| formula | symmetry | system | observed | theory | remark | result |
|---|---|---|---|---|---|---|
| ordered WSe₀.₅Te₁.₅ | P2₁/m | - | - | r2SCAN+rVV10 | - | computed Eg 0.92 eV |
| ordered Mg₀.₅Zn₀.₅Pt₃ | Fm3̄m | - | - | PET-OMat-S (machine-learned potential) | - | ΔEf -0.46 eV/atom |
| Mg₂Pb₃S₃Se₂ (112̄0) surface | R3m | 4.0-Å-thick slab | - | hybrid DFT (HSE06) | - | computed direct gap Eg,dir 3.158 eV |
| Pd₆InBi₂ (101̄0) surface | P6̄2m | 19.5-Å-thick slab | - | HSE12s | - | computed Eg 0.00 eV |
| TaSi2C3 | Cmc21 | - | - | HSE12s | - | electronic DOS in a window of about ±0.4 eV centered on the Fermi energy 0.201 states/eV per atom |
| SnGe₅Te₆ | Pm | V_Ge× (site 3 of 3), relative to the pure elements, supercell of 24 atoms | - | SOGGA11 | doubtful: it includes the strain energy of another functional's geometry | energy of formation 0.75 eV |
| BaPtZn (112̄0) surface | P6̄m2 | 8.8-Å-thick slab | - | HISS | doubtful: it includes the strain energy of another functional's geometry | surface energy σ 0.66 J/m^2 |
| Mg₂Ga₂AlVS₆Se₂ | Cm | - | - | AM05 | - | maximum spin magnetic moment on a single atom 1.701 μ_B |
| BaLaAu4 | I-4m2 | (100) surface, 6.3 Å film | - | hybrid DFT (HSE06) | doubtful: it includes the strain energy of another functional's geometry | surface energy σ 0.74 J/m^2 |
| Ti₄AlC₂S (112̄0) surface | P6̄m2 | 7.8-Å-thick slab | - | DFT (r2SCAN) | - | electronic DOS in a window of about ±0.2 eV centered on the Fermi energy 0.538 states/eV per atom |
| zirconium triselenide (ZrSe₃) | P2₁/m | Sn_Se (site 2 of 3), 1-in-24 replacement | - | HSE06+D3(BJ) | - | computed HOMO-LUMO energy gap ΔEHL 0.000 eV |
| SrCaSb₂O₂Se₃ | Cm | - | - | OFR2 | - | volume per atom 22.4 Å³/atom |
| ordered BeSn₀.₅Si₀.₅P₂ | I4̄ | In_Si, 1-in-5 replacement | - | hybrid DFT (HSE06) | - | energy of substitution 1.46 eV |
| Cs2NaFeH6 | P-3m1 | - | - | PET-OMat-S (machine-learned potential) | - | B0 14 GPa |
| LaAgGa₂Al | I4̄m2 | - | - | optPBE-vdW | - | volume per atom 21.0 Å³/atom |
| HfZr2Ti2N5 | I4mm | (110) surface, 6.6 Å film | - | N12 | doubtful: it includes the strain energy of another functional's geometry | surface energy σ 1.36 J/m^2 |
| NbW₃ | Fm3̄m | V_W× (next to 4 Nb and 4 W), in the tungsten-rich limit, using a cell of 32 atoms | - | hybrid DFT (HSE06) | doubtful: it includes the strain energy of another functional's geometry | energy of formation 4.19 eV |
| TaW₃S₈ | Imm2 | - | - | GFN1-xTB (tight binding) | - | electronic DOS in a window of about ±0.4 eV centered on the Fermi energy 0.350 states/eV per atom |
| ordered NaNbSe₁.₅S₀.₅ | P3m1 | - | - | DFT (r2SCAN) | - | ΔEf -1.25 eV/atom |
| Ba₂LaRuO₆ | P1̄ | Baᵢ×, 30-atom host supercell | - | TASK | not the ground state | total magnetic moment per cell 6.998 μ_B; maximum spin magnetic moment on a single atom 1.853 μ_B |
| Ir₂Si | Pnma | As_Si, 1-in-8 replacement | - | hybrid DFT (HSE06) | - | electronic DOS in a window of about ±0.4 eV centered on the Fermi energy 0.360 states/eV per atom |
| cadmium(II) sulfide (CdS) | Cm | - | CdS (phase not stated): band gap 2.43 eV (298 K, direct, bulk value) | DFT (r2SCAN) | - | computed Eg 1.57 eV |
| Mg2CdHgZn4Te8 | Amm2 | - | - | hybrid DFT (HSE06) | - | ΔEf -0.66 eV/atom |
| LaYSi2O7 | C2 | - | - | MACE-MPA-0 (machine-learned potential) | doubtful: the cell and its end members may not have kept one structure | mixing enthalpy with respect to C2/m Y₂Si₂O₇ and C2/m La₂Si₂O₇ -1.226 meV/atom |
| Ta₄AlGe | I422 | Bi_Ge, 1-in-4 replacement | - | r2SCAN+SOC | - | electronic DOS in a window of about ±0.4 eV centered on the Fermi energy 0.541 states/eV per atom |
| Ag₂AlF₅ | Immm | - | - | DFT (r2SCAN) | - | computed direct gap Eg,dir 2.076 eV |
| Pt₄Zn₃Ga (100) surface | I4/mmm | 10.0-Å-thick slab | - | DFT (r2SCAN) | - | electronic DOS in a window of about ±0.2 eV centered on the Fermi energy 0.373 states/eV per atom |
| Na₂BeGeSe₄ | I4̄ | - | - | RS-DDH | - | computed largest eigenvalue gap in the neighborhood of the Fermi level 3.351 eV; computed HOMO-LUMO energy gap ΔEHL 3.351 eV |
| K₃F₂Br (100) surface | Immm | 8.5-Å-thick slab | - | r2SCAN+SOC | - | computed direct gap Eg,dir 4.388 eV |
| wurtz-stannite Ag₂CdGeS₄ | - | Bi_Ge, 1-in-4 replacement | undoped Ag2CdGeS4 (orthorhombic): band gap 2.32 eV | hybrid DFT (HSE06) | - | computed largest eigenvalue gap in the neighborhood of the Fermi level 0.895 eV; computed HOMO-LUMO energy gap ΔEHL 0.561 eV; total magnetic moment per cell 1 μ_B; maximum spin magnetic moment on a single atom 0.181 μ_B |
| TiP₂S₆ | R3 | nanosheet, layer number N = 1 | - | rVV10 | - | electron effective mass 5.20 m_0 |
| Pd₃Cu₃Sn₂ | Pmm2 | Pd_Cu× (site 1 of 2), relative to the pure elements, supercell of 32 atoms | - | PET-MAD-S 1.6 (machine-learned potential) | - | energy of formation -0.68 eV |